## YRhTiO₅ (Pbam, orthorhombic)
r²SCAN results
theoretical density: 5.70 g/cc
ΔE vs. competing phases: 14 meV atom⁻¹
crystal binding energy relative to isolated atoms: 6.33 eV per atom

## AsTeF (P2)
r²SCAN+rVV10 results
theoretical density: 5.40 g/cc
ΔE vs. competing phases: 17 meV atom⁻¹
crystal binding energy relative to isolated atoms: 3.16 eV per atom